Calculated properties

V5O4S in P63/mmc by derived from harmonic phonons (r2SCAN, with PBEsol+U's Born charges) => C_V per unit volume at 298 K (r²SCAN, harmonic) 3.14 MJ/(m³·K)
disodium peroxide in P-62m, no. 189 by r²SCAN => C_V per unit volume at 298 K (r²SCAN, harmonic) 2.86 MJ/(m³·K)
Ni5O4S in P63/mmc, no. 194 by derived from harmonic phonons (r2SCAN, with PBEsol+U's Born charges) => C_V per unit volume at 298 K (r²SCAN, harmonic) 3.55 MJ/(m³·K)
rock salt sodium fluoride by r²SCAN => C_V per unit volume at 298 K (r²SCAN, harmonic) 3.06 MJ/(m³·K)
Ni10Si3O16 in R-3m, no. 166 by derived from harmonic phonons (r2SCAN, with PBEsol+U's Born charges) => C_V per unit volume at 298 K (r²SCAN, harmonic) 3.22 MJ/(m³·K)
NiMoN2 in P63/mmc by r2SCAN, harmonic => C_V per unit volume at 298 K (r²SCAN, harmonic) 3.2 MJ/(m³·K)